compound  space group  case  functional  remark  maximum zone-center phonon frequency (no LO-TO splitting) [cm⁻¹]
Y3Ru2Ga  P4/mmm  -  PET-OMat-S (machine-learned potential)  without LO-TO splitting  199
HfSi<sub>5</sub>C<sub>6</sub>  No. 146  +3% biaxial strain in the (0001) plane  PBEsol  without LO-TO splitting  824
Rh<sub>6</sub>CuNiAl<sub>4</sub>  No. 139  -0.75% biaxial strain in the (100) plane  r2SCAN  without LO-TO splitting  381
SrHfO<sub>3</sub>  No. 167  -  PBEsol  without LO-TO splitting  812